Computed values

Task: estimate the result of a mean-field microkinetic model on r2SCAN+rVV10//rev-vdW-DF2 (worse than guessing on published processes) for thermal atomic layer deposition of Cu on Cu(111) with Cu(P(CH3)3)(C5H5) as precursor and O3 as co-reactant (doses: 10 Pa for 2 s then 100 Pa for 10 s, with 5 s purges) (remark: this model missed its lab check; the growth of metal is probably false, as such processes give oxides; the precursor already loosens a ligand as it lands; the model has no sink for the precursor's carbon, so any that stays limits growth; saturation is unsure, as dense layers rebuild the surface; self-limited growth, with solid C favoured).
Answer: net areal density of Cu atoms added per cycle at 200 °C 3.6 atoms/nm²